## orthorhombic CsLuHf<sub>2</sub>O<sub>6</sub> (Immm), gap: HSE06, wavelength: 589, thickness: 500
r2SCAN+rVV10 with independent particles and HSE06's gap, where absorption reaches 1 per μm results
remark: by direct transitions alone, 0.27 eV above the indirect gap
E(α = 1 μm⁻¹): 6.36 eV

## monoclinic SrNiMnO<sub>4</sub> (P2<sub>1</sub>/m)
r2SCAN results
net magnetization: 0.14 μB/atom

## ThCr2Si2-type LaPd<sub>2</sub>As<sub>2</sub>
r2SCAN results
bulk modulus B: 112 GPa

## hexagonal NbI<sub>3</sub> (P6<sub>3</sub>/mcm)
r2SCAN+rVV10 results
calculated energy band gap: 0.00 eV